Simulation summary

r2SCAN+rVV10 predicts that RbCa2AsBr2 (P-3m1) has a bulk modulus of 30 GPa.

r²SCAN gives MgZnWO5 (C2/m) a shear modulus of 29 GPa and a Young's modulus of 74 GPa.

r²SCAN gives YAl3C3 (P6_3/mmc) an energy of formation of -0.4 eV/atom.

r²SCAN predicts that Th2Ge3Te (Ama2) has a volume of 26 Å³/atom.